According to DFT-PBEsol, a (101)-oriented surface of rubidium hexaiodopalladate (Rb₂PdI₆) (space group I4/m) (19.0 Å thick) has an ionization energy of 5.38 eV. At the DFT-r2SCAN level, monoclinic manganese metagermanate(001) surface (5.2 Å thick) (remark: not the ground state) shows an ionization energy of 4.89 eV. According to DFT (LDA), the (110) surface of Cd2SSe (space group I41/amd) (7.8 Å film) has an ionization energy of 5.27 eV. According to DFT-PBEsol, scheelite calcium tungstate(101) surface (9.5 Å thick) has an ionization energy of 6.14 eV. According to DFT-PBEsol, RbSbS₂(010) surface (space group P-1) (9.2 Å thick) has an ionization energy of 4.95 eV. At the HSEsol level, an ultrathin sheet of Mo₃S₅Te (remark: doubtful) shows an ionization energy of 5.67 eV. At the HSEsol level, the (11-20) surface of CaHgI2 (space group R-3m) (11.0 Å film) shows an ionization energy of 6.10 eV. At the DFT-r2SCAN level, HgGa₄As₄S(11-20) surface (space group R3m) (6.0 Å thick) shows an ionization energy of 5.46 eV. At the HISS level, AcCN₂F(010) surface (space group P2₁/m) (12.3 Å thick) shows an ionization energy of 5.60 eV. According to r2SCAN+D3(BJ), a sheet of TiS2 (space group P63mc) (3 layers) (remark: doubtful) has an ionization energy of 6.08 eV. At the DFT (LDA) level, a sheet of Pb2CdI6 (space group P-31m) (2 layers) shows an ionization energy of 6.47 eV. At the rev-vdW-DF2 level, a (11-20)-oriented surface of Ca₂MgO₃ (calcium magnesium oxide) (space group P-3m1) (6.5 Å thick) shows an ionization energy of 4.22 eV.